First-principles data

Calculations on In₇P₂As₄Sb in R3m (at 2 GPa) with DFT (PBEsol) yield a calculated band gap of 0.00 eV.